Calculated properties

We ran LAK on r2SCAN geometries on an O atom (bonded to 1 In, 2 Ga and 1 Zn; 3.84 Å from the defect) at an O vacancy (charge +2; the missing O was bonded to 1 In, 1 Ga and 1 Zn; nearest metals In at 2.1 Å, Ga at 2.3 Å, Zn at 2.4 Å, In at 3.0 Å and In at 3.4 Å) in amorphous InGaZnO4 (remark: such values missed their lab check; a learned potential made the glass) and found that its C_Q(¹⁷O) is -2.38 MHz.